r2SCAN on HSE06 geometries gives the complex formed by yttrium on the hafnium site and magnesium on the hafnium site in monoclinic HfO₂ (charge 0, spin 1/2, about C1 symmetry, nucleus: Hf with 7 O at 2.05 to 2.29 Å, 2.29 Å from the atom with the most spin) (remark: the isotropic part lacks core polarization) a ¹⁷⁷Hf Fermi contact hyperfine interaction of -8.49 MHz and a ¹⁷⁷Hf anisotropic hyperfine parameter b (A∥ = a + 2b) of 0.26 MHz.